Simulation summary

When the (0001) surface plane of indium gallium oxide InGaO₃ (R-3) (4.7 Å film) is calculated with LDA (remark: doubtful: it includes the strain energy of another functional's geometry), the γ_surf is 1.4 J/m2.